| compound | space group | case | functional | remark | result | expt. |
|---|---|---|---|---|---|---|
| CrNbS4 (chromium niobium sulfide) | No. 187 | - | optB86b-vdW | doubtful: a missing or small moment may come from starting with too little spin, or none | density of states within about 0.4 eV of the Fermi level 0.493 states/eV per atom | - |
| CsKSe3 (cesium potassium selenide) | No. 36 | - | DFT (PBE) | doubtful | static dielectric constant 10 | - |
| Al4PAsSb2 | No. 160 | - | MACE-MPA-0 (machine-learned potential) | - | shear modulus (Hill average) 28.41 GPa; Young's modulus (Hill average) 74.51 GPa; elastic constant C11 107.2 GPa; elastic constant C12 44.65 GPa; elastic constant C13 41.96 GPa; elastic constant C33 120.9 GPa | - |
| ordered PbTe0.5S0.5 | No. 123 | - | DFT (PBEsol) | doubtful | shear modulus (Hill average) 28.27 GPa; Young's modulus (Hill average) 71.63 GPa; Poisson's ratio (Hill average) 0.267; longitudinal speed of sound in a polycrystal 3.335 km/s; transverse speed of sound in a polycrystal 1.880 km/s; elastic Debye temperature 200.8 K | - |
| ordered GaP0.5Sb0.5 | No. 160 | - | DFT (PBE) | - | density of states within about 0.4 eV of the Fermi level 0.060 states/eV per atom | - |
| BeZnO2 (beryllium zinc oxide) | No. 156 | Bi(Zn) center (site 1 of 3), 1 in every 12 substituted | DFT (PBE) | - | lattice constant a 2.977 Å; lattice constant c 15.32 Å; mean distance from the doped site to its 4 nearest neighbours 2.241 Å; change in volume per atom 1.893 % | - |
| MgZnO2 | I41/amd | - | SevenNet-0 (machine-learned potential) | - | formation energy -2.0 eV/atom | - |
| yttrium ruthenate pyrochlore | - | - | DFT-LDA | - | lattice constant a 9.982 Å | a = 10.143 Å (pyrochlore, neutron powder diffraction) |